Computed values

At the B3LYP-D4/C-PCM level, the second intermediate in the aqueous cleavage of the Si-H bond of SiH(NH2)2-H (a cluster model of hydrogen-rich nitride or polysilazane) by HF2⁻ (3 further explicit waters, etchant at 1 mol/L, associative path; at this point: adduct) shows a Si–H distance to the leaving group of 1.524 Å.
According to B3LYP-D4/C-PCM, the fifth transition state in the aqueous cleavage of the Si-H bond of SiH(NH2)2-H (a cluster model of hydrogen-rich nitride or polysilazane) by water (3 further explicit waters, in pure water, associative path; at this point: Si-H breaks) has a Si–H distance to the leaving group of 2.356 Å and an imaginary frequency (absolute value) of 413 1/cm.
At the B3LYP-D4/C-PCM level, the first transition state in the aqueous cleavage of the Si-H bond of Si(SiH3)3-H (a cluster model of silicon) by OH⁻ (1 further explicit water, etchant at 1 mol/L, associative path; at this point: Si-O forms) shows a Si–H distance to the leaving group of 1.543 Å, an imaginary frequency (absolute value) of 104 1/cm, a Si-O distance (forming bond) of 2.248 Å and an angle between the forming bond and the leaving-group bond of 179 °.
At the ωB97X-D3(BJ) level, the exchange reaction RhHF5(g) + SiH4(g) → RhH2F4(g) + SiH3F(g) shows an internuclear distance of the reacting Si–H bond in the second reactant of 1.48 Å, a Mayer's bond order for the reacting silicon-hydrogen bond in the second-listed reactant of 0.96 and a Hirshfeld charge of the silicon atom in the second reactant of 0.29 e.